{"compound": "ScSeI", "space_group": "Pmmn", "method": "vdW-DF-cx", "formation energy [eV per atom]": -1.5}
{"compound": "VKB₂O₆", "space_group": "Cm", "method": "r2SCAN meta-GGA", "formation energy [eV per atom]": -2.5}
{"compound": "CaHf₄N₅ (calcium hafnium nitride)", "space_group": "R3̄m", "method": "r2SCAN meta-GGA", "formation energy [eV per atom]": -1.9}
{"compound": "Th3Pd3Au", "space_group": "R-3", "method": "GGA-PBE", "formation energy [eV per atom]": -0.8}
{"compound": "TaCu₃TeSe₃", "space_group": "R3m", "method": "r2SCAN meta-GGA", "formation energy [eV per atom]": -0.5}
{"compound": "Sr3Bi2Te2S4", "space_group": "R-3m", "method": "r²SCAN+rVV10", "formation energy [eV per atom]": -1.5}
{"compound": "RhCaAsF", "space_group": "P4/nmm", "method": "r2SCAN meta-GGA", "formation energy [eV per atom]": -2.1}
{"compound": "Ac₃GaO₆ (actinium gallium oxide)", "space_group": "R3̄", "system": "no spin", "method": "r2SCAN meta-GGA", "formation energy [eV per atom]": -3.1}
{"compound": "Pd-Be compound PdBe₅", "space_group": "F4̄3m", "method": "r2SCAN meta-GGA", "formation energy [eV per atom]": -0.3}
{"compound": "PbRb₂GeBr₆", "space_group": "Pc", "method": "r2SCAN meta-GGA", "formation energy [eV per atom]": -1.3}
{"compound": "BaHgGe (barium mercury germanide)", "space_group": "P6₃/mmc", "method": "r2SCAN meta-GGA", "formation energy [eV per atom]": -0.6}
{"compound": "V₂ZrO₆F₂", "space_group": "P3̄m1", "method": "r²SCAN+rVV10", "formation energy [eV per atom]": -3.0}
{"compound": "Cs2BrCl5", "space_group": "P21/c", "method": "HSE06 hybrid DFT", "formation energy [eV per atom]": -1.1}
{"compound": "Ac₂ZnO₄ (actinium zinc oxide)", "space_group": "I4/mmm", "method": "HSE06 hybrid DFT", "formation energy [eV per atom]": -2.8}
{"compound": "NaH₃SSe", "space_group": "Pmc2₁", "method": "rev-vdW-DF2", "formation energy [eV per atom]": -0.3}
{"compound": "RbNaH₃ (rubidium sodium hydride)", "space_group": "Pm3̄m", "method": "BEEF-vdW", "formation energy [eV per atom]": 0.2}
{"compound": "SnS (tin monosulfide)", "space_group": "Pnma", "method": "vdW-DF-cx", "formation energy [eV per atom]": -0.5, "measured": "formation enthalpy = -100 kJ/mol (298 K)"}
{"compound": "Sr₃Zn₂In₄P₆ (strontium zinc indium phosphide)", "space_group": "R3̄m", "method": "r2SCAN meta-GGA", "formation energy [eV per atom]": -0.8}
{"compound": "GaTeI", "space_group": "P-3m1", "method": "r²SCAN+D4", "formation energy [eV per atom]": -0.5}
{"compound": "Hf2In3CCl2", "space_group": "P-3m1", "method": "r²SCAN+rVV10", "formation energy [eV per atom]": -1.1}
{"compound": "Ba₃Si₃F₂", "space_group": "Cmcm", "method": "r2SCAN meta-GGA", "formation energy [eV per atom]": -1.8}
{"compound": "SrNiN (strontium nickel nitride)", "space_group": "P4₂/mmc", "method": "r2SCAN meta-GGA", "formation energy [eV per atom]": -0.6}
{"compound": "Ba-Pd-Sn compound BaPdSn₃", "space_group": "I4mm", "method": "r2SCAN meta-GGA", "formation energy [eV per atom]": -0.7}
{"compound": "Ca₃NH", "space_group": "P3m1", "method": "r²SCAN+rVV10", "formation energy [eV per atom]": -0.7}